Computed values

* Ti5Fe4Au [P4/mmm]: r²SCAN V/N 14 Å³/atom
* NiLi8 [I4/mmm]: MACE-MPA-0 (machine-learned potential) formation enthalpy 0.0 eV atom⁻¹
* Hf6CuAuAl4 [I4/mmm]: HSEsol DOS within ~0.4 eV of EF 0.553 states/eV per atom
* RhTeBr [C2/m]: HSE06+D3(BJ) calculated band gap 1.5 eV
* CaCdCu4O6 [Pmm2]: SevenNet-0 (machine-learned potential) V/N 13 Å³/atom
* Au5Zn4Pb [P4/mmm], on the lattice of Au5Zn4Ge: vdW-DF-cx calculated band gap 0.0 eV
* Nb4Fe5Ge [P4/mmm]: TPSS DOS within ~0.2 eV of EF 0.841 states/eV per atom, spin polarisation in the vicinity of the Fermi level 44.45 %, maximum spin magnetic moment on a single atom 1.390 μB
* Mg2SnS4 [Fd-3m]: r²SCAN V/N 21 Å³/atom
* Ba3FeSb2O6 [P-3m1]: SCAN net magnetic moment μ 0.4 μ_B/atom
* Ba2MgMoO6 [Fm-3m]: PET-OMat-S (machine-learned potential) V/N 14 Å³/atom
* Sr2AlNbO6 [Fm-3m], +0.75% biaxial strain in the (111) plane: HSE06+BSE binding energy of the first direct exciton 0.716 eV, n(589 nm) with excitonic effects 2.187
* Cr3Au5 [Cmmm], at 2 GPa: PET-OMat-S (machine-learned potential) (remark: not the ground state) V/N 17 Å³/atom
* ordered Cd0.75Hg0.25Te [Pmm2]: r²SCAN calculated band gap 0.7 eV; vs measured: Cd0.75Hg0.25Te (alloy, F-43m): optical gap 1.15 eV (film, electrodeposited as x = 0.72, annealed at 300 C with Hg loss, optical absorption)
* LiTaSe3 [Pnma]: MACE-MPA-0+D3(BJ) (machine-learned potential) (remark: doubtful: it relaxed to a cell whose proportions differ from the given one's by over 8%) GH 23.75 GPa, Hill Young's modulus EH 59.46 GPa, Poisson's ratio νH in the Hill approximation 0.252, speed of sound (longitudinal, polycrystalline) 3.188 km s⁻¹, polycrystalline shear wave velocity 1.837 km s⁻¹, Debye temperature (elastic) 223.6 K
* ordered ScP0.5As0.5 [R-3m]: r²SCAN calculated band gap 0.0 eV
* Rb2PbHfSe4 [P2/m]: SCAN+rVV10 calculated band gap 0.8 eV